Within r2SCAN+rVV10//rev-vdW-DF2, solid Ti(C5H4Me)2Cl2 (molecular crystal, space group Pnma, 4 formula units per primitive cell, hypothetical packing copied from the Hf analogue) (remark: the same calculation in rev-vdW-DF2 missed its lab check on differences between like compounds) is found to have a static-lattice sublimation energy of 130.7 kJ mol⁻¹ and a heat of sublimation at 298 K (approximated as static energy − 2RT) of 125.7 kJ mol⁻¹.